Calculated properties

HSE06 run on AuAl (space group No. 162), tin-for-aluminum substitution, 1/18 substitution finished: N(E) within ~0.4 eV of E_F = 0.161 states/eV per atom
r2SCAN+SOC run on Y4CSeS2 (space group No. 10), iodine-for-sulfur substitution (site 2 of 2), 1/8 substitution (remark: doubtful: it includes the strain energy of another functional's geometry) finished: substitution energy = 2.19 eV
HSE06 run on InGaPSb (space group Cm), (010) surface, 6.3 Å film finished: VBM depth below vacuum = 5.31 eV
HISS run on CaMnOS (space group Cmc21), (100) surface, 7.5 Å film (remark: not the ground state; doubtful: the cells may differ in a second way, such as a distortion that only some of them made, so their differences needn't come from the stated change) finished: calculated E_gap = 3.35 eV